First-principles data

compound; space group; system; method; remark; dipolar hyperfine constant T(¹⁸³W) (A∥ = A_iso + 2T) [MHz]
ZnGaInO4; P2/m, No. 10; tungsten atom occupying a gallium lattice site, Ga and Zn ordered in rows, charge +2, spin 1/2, about Cs symmetry, nucleus: W with 5 O at 1.84 to 2.11 Å, part of the defect and with the most spin; DD-PBE0 on HSE06 geometries; "transition-metal guests' couplings missed their lab check; sensitive to the k-mesh; the orbital term is left out, and may be large; the isotropic part lacks core polarization"; -32.7
monoclinic ZrO2; P21/c; W on Zr's site, charge +1, spin 1/2, about C1 symmetry, nucleus: W with 7 O at 1.91 to 2.24 Å, part of the defect and with the most spin; r2SCAN on HSE06 geometries; "transition-metal guests' couplings missed their lab check; the orbital term is left out, and may be large; the isotropic part lacks core polarization; in a test radical the isotropic part was over 25% off the all-electron value"; 31.9